{"compound": "MoTaS4", "space_group": "P-6m2, No. 187", "method": "optB86b-vdW", "near-Fermi-level density of states (DOS, window half-width ≈ 0.4 eV) [states/eV per atom]": 0.333}
{"compound": "ordered Mg0.8Cd0.2Ag", "space_group": "P4/mmm, No. 123", "system": "In replacing Mg (In(Mg)) (site 1 of 2), with 12.5% indium", "method": "r²SCAN", "near-Fermi-level density of states (DOS, window half-width ≈ 0.4 eV) [states/eV per atom]": 0.251}
{"compound": "W2NbTaSe7Te", "space_group": "Cm, No. 8", "method": "PBE+D3(BJ)", "near-Fermi-level density of states (DOS, window half-width ≈ 0.4 eV) [states/eV per atom]": 0.458, "ΔE_mix vs. Cm Nb2W2Se7Te and Cm Ta2W2Se7Te [meV per atom]": 1.492}
{"compound": "TaSiC2", "space_group": "P3m1, No. 156", "system": "P replacing C (P(C)) (next to 1 Si and 3 Ta), site fraction 1/16", "method": "optB88-vdW", "near-Fermi-level density of states (DOS, window half-width ≈ 0.4 eV) [states/eV per atom]": 0.272}
{"compound": "SnWSe4", "space_group": "P-6m2, No. 187", "system": "Sb replacing Se (Sb(Se)) (next to 3 W), with 25% antimony", "method": "r²SCAN", "remark": "doubtful: the average over energy may be far from the value at the Fermi level itself, and can even change the other way", "near-Fermi-level density of states (DOS, window half-width ≈ 0.4 eV) [states/eV per atom]": 0.326}
{"compound": "ordered Sn0.25Ge0.75", "space_group": "P3m1, No. 156", "method": "GGA-PBEsol", "near-Fermi-level density of states (DOS, window half-width ≈ 0.4 eV) [states/eV per atom]": 0.117}
{"compound": "CoPt3Si4", "space_group": "Pm", "method": "GGA-PBE", "near-Fermi-level density of states (DOS, window half-width ≈ 0.4 eV) [states/eV per atom]": 0.268}
{"compound": "ordered In0.5Ga0.5Te", "space_group": "R-3m, No. 166", "system": "Zn replacing In (Zn(In)), site fraction 1/7", "method": "GGA-PBEsol", "near-Fermi-level density of states (DOS, window half-width ≈ 0.4 eV) [states/eV per atom]": 0.322}
{"compound": "copper(II) telluride", "system": "ultrathin sheet", "method": "GGA-PBE", "near-Fermi-level density of states (DOS, window half-width ≈ 0.4 eV) [states/eV per atom]": 0.372}
{"compound": "GeSi9C2", "space_group": "P1", "system": "neutral Si vacancy (site 9 of 9), 24-atom cell", "method": "rev-vdW-DF2", "near-Fermi-level density of states (DOS, window half-width ≈ 0.4 eV) [states/eV per atom]": 0.220}
{"compound": "Heusler ScCu2In", "space_group": "Fm-3m", "system": "Cd substituting for In, 1 in 8", "method": "r²SCAN", "near-Fermi-level density of states (DOS, window half-width ≈ 0.4 eV) [states/eV per atom]": 0.367}
{"compound": "tungsten", "space_group": "Im-3m, No. 229", "system": "substitutional Ti (Ti(W)), site fraction 1/32", "method": "revPBE", "near-Fermi-level density of states (DOS, window half-width ≈ 0.4 eV) [states/eV per atom]": 0.436}
{"compound": "Zn12Sc", "space_group": "C2/m, No. 12", "system": "neutral interstitial H atom (H(i)), 26 atoms/cell", "method": "r²SCAN", "near-Fermi-level density of states (DOS, window half-width ≈ 0.4 eV) [states/eV per atom]": 0.203}
{"compound": "IrPt7", "space_group": "Cmmm", "system": "neutral Ir vacancy, 32-atom cell", "method": "GGA-PBEsol", "near-Fermi-level density of states (DOS, window half-width ≈ 0.4 eV) [states/eV per atom]": 1.439}
{"compound": "TaAlB4", "space_group": "Pmmm", "method": "GGA-PBEsol", "near-Fermi-level density of states (DOS, window half-width ≈ 0.4 eV) [states/eV per atom]": 0.195}
{"compound": "AuPd", "space_group": "R-3m, No. 166", "method": "GGA-PBEsol", "remark": "doubtful", "near-Fermi-level density of states (DOS, window half-width ≈ 0.4 eV) [states/eV per atom]": 0.653}